Computed values

compound  system  functional  remark  highest harmonic frequency of the guest (host atoms fixed) [cm-1]  2nd highest harmonic eigenfrequency of the guest with the glass immobilised [cm-1]  3rd highest harmonic eigenfrequency of the guest with the glass immobilised [cm-1]  4th highest harmonic frequency of the guest (host atoms fixed) [cm-1]  5th highest harmonic frequency of the guest (host atoms fixed) [cm-1]  6th highest harmonic frequency of the guest (host atoms fixed) [cm-1]
amorphous SiO2  one CO2 molecule, at one cell's lowest site, centred 2.98 Å from the nearest atom of the undisturbed glass, closest contact O to O 2.85 Å, at rest  r2SCAN+rVV10  a learned potential made the glass  2410  1350  640  630  140  130